Calculated properties

1. aqueous-phase deprotonation reaction [Ce(HO₂)₂(H₂O)₅]²⁺ → [Ce(HO₂)(O₂)(H₂O)₅]⁺ + H⁺, ligand, in any protonation state: peroxide: ωB97M-V/SMD//B3LYP-D4 with no outer waters and a literature proton hydration energy (remark: this method missed its lab check; the method's mean absolute error on like measurements is 4.1 log units) pK_a at 25 °C -3.0, standard Gibbs free energy of reaction at 25 °C -17.3 kJ/mol
2. dissociation C₄H₆O₅ ⇌ C₄H₅O₅⁻ + H⁺ in water, ligand, in any protonation state: L-malate: ωB97M-V/SMD//B3LYP-D4 with 12 explicit outer waters plus a DLPNO-CCSD(T) correction found without them (remark: the method's mean absolute error on like measurements is 1.0 log units) pK_a at 25 °C 6.0
3. aqueous-phase deprotonation step [Ba(C₂O₄)(H₂O)₈] → [Ba(C₂O₄)(OH)(H₂O)₆]⁻ + H₂O + H⁺, ligand, in any protonation state: oxalate: r²SCAN-D4/SMD//B3LYP-D4 with no outer waters and a literature proton hydration energy (remark: the same calculation in ωB97M-V/SMD missed its lab check; the method's mean absolute error on like measurements is 4.0 log units) pK_a at 25 °C 16.6
4. dissociation of [Hg(SO₄)(H₂O)₅] into [Hg(SO₄)(OH)(H₂O)₂]⁻, H⁺ and 2 H₂O in water, ligand, in any protonation state: sulfate: ωB97M-V/SMD//B3LYP-D4 with no outer waters and a literature proton hydration energy (remark: this method missed its lab check; the method's mean absolute error on like measurements is 4.1 log units) pK_a at 25 °C -1.4, standard Gibbs free energy of reaction at 25 °C -7.9 kJ/mol
5. aqueous-phase deprotonation step [TeCl(OH)₃(H₂O)₂] → [TeOCl(OH)₂(H₂O)]⁻ + H₂O + H⁺: r²SCAN-D4/SMD//B3LYP-D4 with 12 explicit outer waters (remark: the same calculation in ωB97M-V/SMD missed its lab check; the method's mean absolute error on like measurements is 2.6 log units) pK_a at 25 °C 3.6
6. the aqueous equilibrium [Sc(C4H5O6)(H2O)6]²⁺ ⇌ [Sc(C4H4O6)(H2O)4]⁺ + 2 H2O + H⁺, ligand, in any protonation state: L-tartrate: PBE0-D3(BJ)/SMD//B3LYP-D4 with no outer waters and a literature proton hydration energy (remark: the same calculation in ωB97M-V/SMD missed its lab check; the method's mean absolute error on like measurements is 4.1 log units) pK_a at 25 °C -5.6
7. the aqueous equilibrium [Mn(C2H7O7P2)(H2O)4]⁺ ⇌ [Mn(C2H6O7P2)(H2O)4] + H⁺, ligand, in any protonation state: 1-hydroxyethane-1,1-diphosphonate: ωB97M-V/SMD//B3LYP-D4 with 12 explicit outer waters (remark: this method missed its lab check; the method's mean absolute error on like measurements is 1.6 log units; a species often fell apart among outer waters) pK_a at 25 °C 0.2, standard Gibbs free energy of reaction at 25 °C 0.9 kJ/mol
8. aqueous-phase deprotonation step [Hg(C₃H₃O₄)(OH)(H₂O)₂] → [Hg(C₃H₂O₄)(OH)(H₂O)]⁻ + H₂O + H⁺, ligand, in any protonation state: malonate: PBE0-D3(BJ)/SMD//B3LYP-D4 with no outer waters and a literature proton hydration energy (remark: the same calculation in ωB97M-V/SMD missed its lab check; the method's mean absolute error on like measurements is 4.1 log units) pK_a at 25 °C 3.7
9. dissociation of [Ca(C₅H₇O₂)(H₂O)₅]⁺ into [Ca(C₅H₇O₂)(OH)(H₂O)₃], H₂O and H⁺ in water, ligand, in any protonation state: acetylacetonate: ωB97M-V/SMD//B3LYP-D4 with 12 explicit outer waters (remark: this method missed its lab check; the method's mean absolute error on like measurements is 1.6 log units) pK_a at 25 °C 13.6, standard Gibbs free energy of reaction at 25 °C 77.5 kJ/mol
10. reaction [Ce(C₃H₃O₄)(H₂O)₇]³⁺ ⇌ [Ce(C₃H₃O₄)(OH)(H₂O)₆]²⁺ + H⁺ in aqueous solution, ligand, in any protonation state: malonate: PBE0-D3(BJ)/SMD//B3LYP-D4 with 12 explicit outer waters (remark: the same calculation in ωB97M-V/SMD missed its lab check; the method's mean absolute error on like measurements is 2.2 log units) pK_a at 25 °C -0.9
11. the aqueous equilibrium [Ni(C10H12N2O8)(H2O)]²⁻ ⇌ [Ni(C10H12N2O8)(OH)]³⁻ + H⁺, ligand, in any protonation state: ethylenediaminetetraacetate: ωB97M-V/SMD//B3LYP-D4 with 12 explicit outer waters (remark: this method missed its lab check; the method's mean absolute error on like measurements is 1.6 log units; a species may have a lower form) pK_a at 25 °C 12.9, standard Gibbs free energy of reaction at 25 °C 73.5 kJ/mol
12. aqueous-phase deprotonation reaction [Cu(C₂H₃N₃)₂(H₂O)₃]²⁺ → [Cu(C₂H₂N₃)(C₂H₃N₃)(H₂O)₃]⁺ + H⁺, ligand, in any protonation state: 1,2,4-triazole: PBE0-D3(BJ)/SMD//B3LYP-D4 with 12 explicit outer waters (remark: the same calculation in ωB97M-V/SMD missed its lab check; the method's mean absolute error on like measurements is 2.2 log units) pK_a at 25 °C 2.3
13. the aqueous equilibrium [Cd(C3H2O4)(H2O)6] ⇌ [Cd(C3H2O4)(OH)(H2O)3]⁻ + 2 H2O + H⁺, ligand, in any protonation state: malonate: r²SCAN-D4/SMD//B3LYP-D4 with no outer waters and a literature proton hydration energy (remark: the same calculation in ωB97M-V/SMD missed its lab check; the method's mean absolute error on like measurements is 4.0 log units) pK_a at 25 °C 11.2
14. equilibrium [Ta(C₄H₃O₆)(OH)₃]⁻(aq) + H₂O ⇌ [Ta(C₄H₃O₆)(OH)₄]²⁻(aq) + H⁺(aq), ligand, in any protonation state: L-tartrate: PBE0-D3(BJ)/SMD//B3LYP-D4 with no outer waters and a literature proton hydration energy (remark: the same calculation in ωB97M-V/SMD missed its lab check; the method's mean absolute error on like measurements is 4.1 log units) pK_a at 25 °C 10.8
15. aqueous-phase deprotonation step [B(C₆H₆O₇)(OH)(H₂O)] → [B(C₆H₅O₇)(OH)]⁻ + H₂O + H⁺, ligand, in any protonation state: citrate: PBE0-D3(BJ)/SMD//B3LYP-D4 with 12 explicit outer waters (remark: the same calculation in ωB97M-V/SMD missed its lab check; the method's mean absolute error on like measurements is 2.2 log units) pK_a at 25 °C 2.0
16. aqueous-phase deprotonation step [Ag(C₅H₇O₂)(H₂O)] → [Ag(C₅H₇O₂)(OH)]⁻ + H⁺, ligand, in any protonation state: acetylacetonate: LC-ωPBE-D3(BJ)/SMD//B3LYP-D4 with no outer waters and a literature proton hydration energy (remark: the same calculation in ωB97M-V/SMD missed its lab check; the method's mean absolute error on like measurements is 4.1 log units) pK_a at 25 °C 13.5
17. reaction [La(NH₂OH)(H₂O)₇]³⁺ ⇌ [La(NH₂OH)(OH)(H₂O)₆]²⁺ + H⁺ in aqueous solution, ligand, in any protonation state: hydroxylamine: ωB97M-V/SMD//B3LYP-D4 with no outer waters and a literature proton hydration energy (remark: this method missed its lab check; the method's mean absolute error on like measurements is 4.1 log units) pK_a at 25 °C 7.1, standard Gibbs free energy of reaction at 25 °C 40.5 kJ/mol
18. aqueous-phase deprotonation reaction [Au(C₅H₇O₂)(H₂O)₃]²⁺ → [Au(C₅H₇O₂)(OH)(H₂O)₂]⁺ + H⁺, ligand, in any protonation state: acetylacetonate: r²SCAN-D4/SMD//B3LYP-D4 with 12 explicit outer waters (remark: the same calculation in ωB97M-V/SMD missed its lab check; the method's mean absolute error on like measurements is 2.6 log units) pK_a at 25 °C -0.6
19. aqueous-phase deprotonation reaction [Cr(C₂HO₄)(H₂O)₄]²⁺ → [Cr(C₂O₄)(H₂O)₄]⁺ + H⁺, ligand, in any protonation state: oxalate: LC-ωPBE-D3(BJ)/SMD//B3LYP-D4 with no outer waters and a literature proton hydration energy (remark: the same calculation in ωB97M-V/SMD missed its lab check; the method's mean absolute error on like measurements is 4.1 log units) pK_a at 25 °C -8.6
20. the aqueous equilibrium [Hg(NO3)(H2O)5]⁺ ⇌ [Hg(NO3)(OH)(H2O)3] + H2O + H⁺, ligand, in any protonation state: nitrate: ωB97M-V/SMD//B3LYP-D4 with 12 explicit outer waters (remark: this method missed its lab check; the method's mean absolute error on like measurements is 1.6 log units) pK_a at 25 °C 6.8, standard Gibbs free energy of reaction at 25 °C 39.0 kJ/mol
21. solution-phase equilibrium [Pt(NO₃)(H₂O)₃]⁺ ⇄ [Pt(NO₃)(OH)(H₂O)₂] + H⁺ (solvent: water), ligand, in any protonation state: nitrate: LC-ωPBE-D3(BJ)/SMD//B3LYP-D4 with no outer waters and a literature proton hydration energy (remark: the same calculation in ωB97M-V/SMD missed its lab check; the method's mean absolute error on like measurements is 4.1 log units) pK_a at 25 °C 1.3
22. aqueous-phase process [Ce(NO₃)(H₂O)₈]³⁺ → [Ce(NO₃)(OH)(H₂O)₆]²⁺ + H₂O + H⁺, ligand, in any protonation state: nitrate: LC-ωPBE-D3(BJ)/SMD//B3LYP-D4 with no outer waters and a literature proton hydration energy (remark: the same calculation in ωB97M-V/SMD missed its lab check; the method's mean absolute error on like measurements is 4.1 log units) pK_a at 25 °C -13.2
23. the aqueous equilibrium [Au(C2H4O2)(OH)(H2O)2]²⁺ ⇌ [Au(C2H3O2)(OH)(H2O)2]⁺ + H⁺, ligand, in any protonation state: acetate: PBE0-D3(BJ)/SMD//B3LYP-D4 with no outer waters and a literature proton hydration energy (remark: the same calculation in ωB97M-V/SMD missed its lab check; the method's mean absolute error on like measurements is 4.1 log units) pK_a at 25 °C -9.6
24. aqueous-phase deprotonation step [Au(CH₂N₅)(H₂O)] → [Au(CH₂N₅)(OH)]⁻ + H⁺, ligand, in any protonation state: 5-aminotetrazolate: r²SCAN-D4/SMD//B3LYP-D4 with 12 explicit outer waters (remark: the same calculation in ωB97M-V/SMD missed its lab check; the method's mean absolute error on like measurements is 2.6 log units) pK_a at 25 °C 4.7
25. the aqueous equilibrium [Cd(H3SiO4)(H2O)5]⁺ ⇌ [Cd(H3SiO4)(OH)(H2O)4] + H⁺, ligand, in any protonation state: silicate: r²SCAN-D4/SMD//B3LYP-D4 with 12 explicit outer waters (remark: the same calculation in ωB97M-V/SMD missed its lab check; the method's mean absolute error on like measurements is 2.6 log units) pK_a at 25 °C 6.9
26. [Zr(C₄H₄O₆)(H₂O)₆]²⁺ = [Zr(C₄H₄O₆)(OH)(H₂O)₄]⁺ + H₂O + H⁺ (aqueous), ligand, in any protonation state: L-tartrate: ωB97M-V/C-PCM//B3LYP-D4 with no outer waters and a literature proton hydration energy (remark: the same calculation in ωB97M-V/SMD missed its lab check) pK_a at 25 °C -5.8
27. [Bi(H₃SiO₄)(H₂O)₇]²⁺ = [Bi(H₃SiO₄)(OH)(H₂O)₅]⁺ + H₂O + H⁺ (aqueous), ligand, in any protonation state: silicate: r²SCAN-D4/SMD//B3LYP-D4 with no outer waters and a literature proton hydration energy (remark: the same calculation in ωB97M-V/SMD missed its lab check; the method's mean absolute error on like measurements is 4.0 log units) pK_a at 25 °C 1.6
28. solution-phase equilibrium [Ca(HSO₄)(H₂O)₇]⁺ ⇄ [Ca(SO₄)(H₂O)₇] + H⁺ (solvent: water), ligand, in any protonation state: sulfate: ωB97M-V/C-PCM//B3LYP-D4 with no outer waters and a literature proton hydration energy (remark: the same calculation in ωB97M-V/SMD missed its lab check) pK_a at 25 °C -0.2
29. the aqueous equilibrium [Sn(NH2OH)(H2O)4]²⁺ ⇌ [Sn(NH2OH)(OH)(H2O)2]⁺ + H2O + H⁺, ligand, in any protonation state: hydroxylamine: DLPNO-CCSD(T)/CBS//B3LYP-D4 plus ωB97M-V/SMD solvation with no outer waters and a literature proton hydration energy (remark: the same calculation in ωB97M-V/SMD missed its lab check; the method's mean absolute error on like measurements is 4.4 log units) pK_a at 25 °C -1.4
30. equilibrium [Cd(C₂H₇NO)(H₂O)₄]²⁺ + H₂O ⇌ [Cd(C₂H₇NO)(OH)(H₂O)₄]⁺ + H⁺ in aqueous solution, ligand, in any protonation state: ethanolamine: PBE0-D3(BJ)/SMD//B3LYP-D4 with no outer waters and a literature proton hydration energy (remark: the same calculation in ωB97M-V/SMD missed its lab check; the method's mean absolute error on like measurements is 4.1 log units) pK_a at 25 °C 12.7